First-principles data

Compound	System	Functional	Remark	Result
non-crystalline SiOₓ of composition x = 1.75 (Si40O70 cell)	one NH3 molecule	r2SCAN+rVV10	not checked against measurements; the glass is a bond-switching model; in some cells a lower path may be missing	median permeation activation energy EP (5 cells, maximum along the most favorable pathway through the glass, measured from the free gas) 0.42 eV; activation energy for permeation with ZPE correction (peak of the most favourable route through the glass, measured from the free gas, median across 5 cells) 0.58 eV; overall diffusion barrier along the optimal minimum-energy path (MEP) through the glass, referenced to the lowest-energy site (5-cell median) 1.11 eV; ZPVE-corrected diffusion energy barrier (top of the easiest percolation path through the glass, lowest-energy site taken as zero, median over 5 cells) 1.15 eV
vitreous GeS2	one HF molecule, closest guest–host pair H···S at 2.42 Å, in one cell's bottleneck centred 2.71 Å from the nearest atom of the glass without the guest	r2SCAN on r2SCAN+rVV10 geometries	not checked against measurements; a learned potential made the glass	ETS − E_gas for permeation (TS: highest point of the easiest path through the glass, gas: free-gas reference state) 0.00 eV; diffusion energy barrier ΔE_diff (top of the easiest pathway through the glass, with the lowest-energy site as zero) 0.33 eV
vitreous GeSe2	one HCl molecule, at one cell's bottleneck, in a ring of 10 Ge and 10 Se atoms, centred 2.49 Å from the nearest atom of the undisturbed glass, closest contact H to Se 2.03 Å	rev-vdW-DF2 on r2SCAN+rVV10 geometries	not checked against measurements; a learned potential made the glass	ETS − E_gas for permeation (TS: highest point of the easiest path through the glass, gas: free-gas reference state) 0.13 eV; diffusion energy barrier ΔE_diff (top of the easiest pathway through the glass, with the lowest-energy site as zero) 0.59 eV
amorphous Si52N56H16 (a model of Si-rich SiN:H at 13 at.% H concentration)	one Ar atom	PBE0-D3(BJ) on r2SCAN+rVV10 geometries	not checked against measurements; the glass is a bond-switching model	median permeation activation energy EP (5 cells, maximum along the most favorable pathway through the glass, measured from the free gas) 5.18 eV; overall diffusion barrier along the optimal minimum-energy path (MEP) through the glass, referenced to the lowest-energy site (5-cell median) 4.92 eV
vitreous TiSi2O6	one Ne atom, at one cell's bottleneck, in a ring of 2 Ti, 4 Si and 6 O atoms, centred 1.91 Å from the nearest atom of the undisturbed glass, closest contact Ne to O 2.45 Å	r2SCAN+rVV10	not checked against measurements; a learned potential made the glass	ETS − E_gas for permeation (TS: highest point of the easiest path through the glass, gas: free-gas reference state) 0.34 eV; ZPVE contribution to the permeation energy barrier 0.03 eV
vitreous As2Se3	one H2 molecule, closest guest–host pair H···Se at 2.56 Å, in one cell's bottleneck centred 1.98 Å from the nearest atom of the glass without the guest	rev-vdW-DF2 on r2SCAN+rVV10 geometries	not checked against measurements; a learned potential made the glass	ETS − E_gas for permeation (TS: highest point of the easiest path through the glass, gas: free-gas reference state) 0.50 eV; diffusion energy barrier ΔE_diff (top of the easiest pathway through the glass, with the lowest-energy site as zero) 0.53 eV
amorphous SnO2	one Ar atom	PBE0-D3(BJ) on r2SCAN+rVV10 geometries	not checked against measurements; a learned potential made the glass; in some cells a lower path may be missing, or what the saddle joins is unconfirmed, or the top is approximate, as no saddle converged	median permeation activation energy EP (5 cells, maximum along the most favorable pathway through the glass, measured from the free gas) 5.11 eV; overall diffusion barrier along the optimal minimum-energy path (MEP) through the glass, referenced to the lowest-energy site (5-cell median) 3.33 eV
amorphous Na2Si2O5	one H2O molecule, at one cell's bottleneck, in a ring of 4 Na, 2 Si and 6 O atoms, centred 1.94 Å from the nearest atom of the undisturbed glass, closest contact H to O 1.48 Å	rev-vdW-DF2 on r2SCAN+rVV10 geometries	not checked against measurements; a learned potential made the glass; bonds of the glass change; for the intact gas, which may also react with the glass; one of the path's saddles is unconfirmed, so the barrier may be too low; a lower path may be missing	ETS − E_gas for permeation (TS: highest point of the easiest path through the glass, gas: free-gas reference state) 0.43 eV; diffusion energy barrier ΔE_diff (top of the easiest pathway through the glass, with the lowest-energy site as zero) 1.33 eV